{"formula": "Cs4Y3ScSe8", "sg": "R-3m", "xc": "r²SCAN+rVV10", "energy offset between the first and second valence bands [eV]": 0.00}
{"formula": "RbBeAs", "sg": "C2/m", "xc": "r²SCAN+rVV10", "energy offset between the first and second valence bands [eV]": 0.39}
{"formula": "PbAlAtO6", "sg": "P312", "xc": "DFT (r2SCAN)", "energy offset between the first and second valence bands [eV]": 1.35}
{"formula": "FrCuAu2S2", "sg": "C2/m", "xc": "r²SCAN+rVV10", "energy offset between the first and second valence bands [eV]": 0.49}
{"formula": "magnesium silicon phosphide", "sg": "Pna2_1", "xc": "DFT (r2SCAN)", "energy offset between the first and second valence bands [eV]": 0.10}
{"formula": "K2ErIO6", "sg": "R-3m", "xc": "DFT (r2SCAN)", "energy offset between the first and second valence bands [eV]": 0.37}
{"formula": "C18H17F3N2", "sg": "P-1", "xc": "r²SCAN+rVV10", "energy offset between the first and second valence bands [eV]": 0.08}
{"formula": "CuCNH2S2", "sg": "P212121", "xc": "DFT (r2SCAN)", "energy offset between the first and second valence bands [eV]": 0.00}